According to r2SCAN+rVV10, the ligand transfer F* + Zn(CH3)2 → CH3* + ZnF(CH3), which hands CH3 to a top Al atom (originally bonded to 6 F) on 6-coordinate surface site on α-AlF3(01-12) (1.92 nm² supercell) has a bond distance of the new C–Al bond in the final state of 1.95 angstrom.

At the r2SCAN+rVV10 level, the ligand transfer F* + Si(CH3)4 → CH3* + SiF(CH3)3, which hands CH3 to a top Al atom (originally bonded to 4 F and 2 O) on glassy AlOF (1.39 nm² supercell) (remark: one site of one small amorphous model; the ligand ends on another atom; the starting site has a lower form) shows a bond distance of the new C–Al bond in the final state of 2.87 angstrom.